Q: What does PBEsol+SOC give for SnTe (Fm3̄m, no. 225) (on the lattice of GeTe) (remark: doubtful)?
A: The density of states within about 0.2 eV of the Fermi level is 0.097 states/eV per atom.

Q: What does LDA (VWN) give for ZrTiSiGe (Pmm2, no. 25)?
A: The density of states within about 0.2 eV of the Fermi level is 0.412 states/eV per atom.

Q: What does BLYP give for RuCuHg₂ (P4/mmm, no. 123)?
A: The density of states within about 0.2 eV of the Fermi level is 0.758 states/eV per atom, the mean Fermi velocity is 3.865 10⁵ m/s, the spin polarisation near the Fermi level is -46.46 % and the largest spin moment on one atom is 0.969 μB.

Q: What does PBE give for In₂BN₂As (Imm2, no. 44)?
A: The density of states within about 0.2 eV of the Fermi level is 0.022 states/eV per atom.

Task: estimate the WC result for FeCo₃ (P6̄m2, no. 187).
Answer: density of states within about 0.2 eV of the Fermi level 0.976 states/eV per atom, mean Fermi velocity 2.721 10⁵ m/s, spin polarisation near the Fermi level -65.75 % and largest spin moment on one atom 2.562 μB

Task: estimate the LDA result for Pt₂Ni₂GeSi₃ (Pm, no. 6) (+1% biaxial strain in the (010) plane).
Answer: density of states within about 0.2 eV of the Fermi level 0.355 states/eV per atom

Task: estimate the rVV10+SOC result for Au₂InGaO₄ (C2/m, no. 12).
Answer: density of states within about 0.2 eV of the Fermi level 0.155 states/eV per atom

Q: What does PBE give for Ni2GeSi (Pmn21) (+3% uniaxial strain along [100], other dimensions held)?
A: The density of states within about 0.2 eV of the Fermi level is 0.288 states/eV per atom, the energy relative to the unstrained cell is 7.009 meV/atom and the uniaxial stress, positive in tension is 5.651 GPa.

Q: What does TPSS give for VMo₂Si₆ (Fmmm, no. 69) (+3% biaxial strain in the (100) plane)?
A: The density of states within about 0.2 eV of the Fermi level is 0.360 states/eV per atom.

Q: What does PBEsol give for body-centered cubic Nb?
A: The density of states within about 0.2 eV of the Fermi level is 1.495 states/eV per atom, the mean Fermi velocity is 5.671 10⁵ m/s, the shear modulus (Hill average) is 28.86 GPa, the Young's modulus (Hill average) is 82.34 GPa, the elastic constant C11 is 264.3 GPa and the elastic constant C12 is 148.1 GPa.
In experiments on it, the shear modulus is 37.5 GPa (bcc, polycrystal, 298 K, commercial purity), the Young's modulus is 105 GPa (bcc, 298 K), the C11 is 247 GPa (single crystal, 300 K) and the C12 is 132 GPa (bcc).

Q: What does PBE give for Fe₂Co₃Ni₃ (Pmmm, no. 47) (+4.5% biaxial strain in the (001) plane, other dimensions held)?
A: The density of states within about 0.2 eV of the Fermi level is 0.891 states/eV per atom, the spin polarisation near the Fermi level is -64.74 %, the largest spin moment on one atom is 2.854 μB, the energy relative to the unstrained cell is 54.31 meV/atom and the mean in-plane stress, positive in tension is 15.31 GPa.

Task: estimate the PBE result for a sheet of TaS2 (-1.2% biaxial strain in its plane).
Answer: density of states within about 0.2 eV of the Fermi level 0.730 states/eV per atom, energy relative to the unstrained cell 4.664 meV/atom and mean in-plane stress, positive in tension -2.070 N/m

Q: What does revPBE give for Nb3W2Mo (P3m1) (+1.6% uniaxial strain along [11-20], other dimensions held)?
A: The density of states within about 0.2 eV of the Fermi level is 0.680 states/eV per atom.

Task: estimate the SCAN result for RhCoAl2 (P4/mmm) (+0.75% uniaxial strain along [100]).
Answer: density of states within about 0.2 eV of the Fermi level 0.334 states/eV per atom and mean Fermi velocity 3.744 10⁵ m/s

Task: estimate the SCAN result for Ba₂TiVO₆ (P4/mmm, no. 123).
Answer: density of states within about 0.2 eV of the Fermi level 0.188 states/eV per atom, spin polarisation near the Fermi level 99.95 % and largest spin moment on one atom 1.028 μB

Q: What does PBEsol give for MgCuP (P6̄2m, no. 189)?
A: The density of states within about 0.2 eV of the Fermi level is 0.035 states/eV per atom.

Task: estimate the vdW-DF-cx result for CSi₉ (I4̄m2, no. 119) (remark: doubtful).
Answer: density of states within about 0.2 eV of the Fermi level 0.045 states/eV per atom

Task: estimate the r²SCAN result for Sr₂RuNbO₆ (I4/m, no. 87).
Answer: density of states within about 0.2 eV of the Fermi level 0.292 states/eV per atom, spin polarisation near the Fermi level -99.65 % and largest spin moment on one atom 0.802 μB

Q: What does PBEsol give for CoCuSi₂ (Pmn2₁, no. 31)?
A: The density of states within about 0.2 eV of the Fermi level is 0.385 states/eV per atom.

Task: estimate the PBEsol result for CrFeCoSi (F-43m) (at 10 GPa).
Answer: density of states within about 0.2 eV of the Fermi level 0.906 states/eV per atom, mean Fermi velocity 1.666 10⁵ m/s, spin polarisation near the Fermi level 12.36 % and largest spin moment on one atom 2.157 μB

Task: estimate the LDA result for hexagonal close-packed Rh.
Answer: density of states within about 0.2 eV of the Fermi level 1.566 states/eV per atom and mean Fermi velocity 4.015 10⁵ m/s

Q: What does LDA give for InBN2 (P3m1)?
A: The density of states within about 0.2 eV of the Fermi level is 0.601 states/eV per atom and the mean Fermi velocity is 2.915 10⁵ m/s.

Task: estimate the SCAN result for ZrTiN₂ (P6̄m2, no. 187) (-0.75% biaxial strain in the (0001) plane).
Answer: density of states within about 0.2 eV of the Fermi level 0.285 states/eV per atom, energy relative to the unstrained cell 1.516 meV/atom and mean in-plane stress, positive in tension -4.672 GPa

Q: What does LDA give for TiTaGe2Si2 (F222) (+0.8% biaxial strain in the (001) plane)?
A: The density of states within about 0.2 eV of the Fermi level is 0.285 states/eV per atom, the energy relative to the unstrained cell is 1.879 meV/atom and the mean in-plane stress, positive in tension is 2.503 GPa.

Q: What does LDA give for MnPdPt2 (P4mm)?
A: The density of states within about 0.2 eV of the Fermi level is 1.207 states/eV per atom, the spin polarisation near the Fermi level is 7.34 % and the largest spin moment on one atom is 3.871 μB.

Task: estimate the BLYP result for WSiAs (P4/nmm, no. 129).
Answer: density of states within about 0.2 eV of the Fermi level 0.542 states/eV per atom

Q: What does rev-vdW-DF2 give for CdSnTe2 (P4mm)?
A: The density of states within about 0.2 eV of the Fermi level is 0.396 states/eV per atom.

Task: estimate the PBEsol result for Fe₄GaAlB₄ (Cmmm, no. 65) (spins ferromagnetic).
Answer: density of states within about 0.2 eV of the Fermi level 0.421 states/eV per atom, spin polarisation near the Fermi level -4.84 % and largest spin moment on one atom 1.308 μB

Q: What does PBE give for CrNbS₄ (P6̄m2, no. 187) (+0.5% biaxial strain in the (0001) plane) (remark: doubtful)?
A: The density of states within about 0.2 eV of the Fermi level is 0.498 states/eV per atom.

Task: estimate the r²SCAN result for AgCu₃Ni₂Sn₂ (Pmm2, no. 25) (+1.5% uniaxial strain along [100]).
Answer: density of states within about 0.2 eV of the Fermi level 0.419 states/eV per atom, energy relative to the unstrained cell 0.875 meV/atom and uniaxial stress, positive in tension 1.164 GPa

Task: estimate the r²SCAN+rVV10 result for TiTaAl₂ (Pmmm, no. 47).
Answer: density of states within about 0.2 eV of the Fermi level 0.555 states/eV per atom and mean Fermi velocity 4.662 10⁵ m/s

Q: What does PBEsol give for AgCuHg (Imma, no. 74)?
A: The density of states within about 0.2 eV of the Fermi level is 0.310 states/eV per atom.